Simulation summary

When Ga on the Pt site in Cu3Pt (Pm-3m, No. 221) (site fraction 1/8) is calculated with r2SCAN, the density of states within about 0.4 eV of the Fermi level is 0.304 states/eV per atom.

When a CrBr2(001) slab (P4_2/mnm, No. 136) (5.6 Å slab) is calculated with r²SCAN+rVV10, the work function is 5.51 eV.

We ran r2SCAN on CaSr5 (P-62m, No. 189) and found that its density of states within about 0.4 eV of the Fermi level is 1.486 states/eV per atom, its shear modulus (Hill average) is 6.80 GPa, its Young's modulus (Hill average) is 17.31 GPa, its elastic constant C11 is 21.91 GPa, its elastic constant C12 is 10.87 GPa and its elastic constant C13 is 4.36 GPa.

When InPt4Hf (P2_1/m, No. 11) is calculated with PBEsol, the density of states within about 0.4 eV of the Fermi level is 0.381 states/eV per atom.

When a neutral interstitial H atom in Al5GaP3As3 (Pm, No. 6) (24-atom cell, μ_i = μ_i(pure element)) is calculated with PBEsol, the defect formation energy is 1.53 eV.

When AlIn2PAs2 (P-3m1, No. 164) is calculated with PBEsol, the density of states within about 0.2 eV of the Fermi level is 0.493 states/eV per atom.

We ran TASK on a 2D sheet of GaYI4 (C2/m, No. 12) (1 monolayer) (remark: doubtful) and found that its mean electron mass is 0.80 m_e.

When a neutral vacant Hf site in SnHfMg2O6 (R3, No. 146) (40-atom supercell) is calculated with r²SCAN+rVV10, the theoretical widest gap near the Fermi level is 3.143 eV and the theoretical gap between filled and empty levels is 0.000 eV.

We ran r2SCAN on a neutral vacant Ga site (site 5 of 5) in Ga5N4As (R3m, No. 160) (30-atom supercell) and found that its density of states within about 0.4 eV of the Fermi level is 0.175 states/eV per atom.

We ran r²SCAN+SOC on a TcCs2Br6(110) slab (Fm-3m, No. 225) (7.4 Å slab) (remark: doubtful: it includes the strain energy of another functional's geometry) and found that its surface energy is 0.12 J/m2.

We ran r2SCAN on ZnCuTe2 (P3m1, No. 156) and found that its volume is 26.7 Å³/atom.

We ran HISS+SOC on a 2D sheet of Pt4HfS4Se6 (Cm, No. 8) (1 monolayer) and found that its theoretical band gap is 1.61 eV.